Compound; Symmetry; Functional; Enthalpy of formation [eV/atom]
Ti4CoN2; Cmcm; r2SCAN meta-GGA; -1.3
PrZn3As3; P63/mmc; r2SCAN meta-GGA; -0.7
K3CeBr6; P21/c; r2SCAN+U; -2.1
FePd2; I4/mmm; r2SCAN meta-GGA; -0.2
Na2UZrN4; P2/m; r2SCAN meta-GGA; -1.3
Na3RuBr7; Cm; r2SCAN+rVV10; -1.1
Sc6C2PS3; C2/m; r2SCAN meta-GGA; -1.7
Sr2GaO3Cl; P4/nmm; r2SCAN meta-GGA; -2.7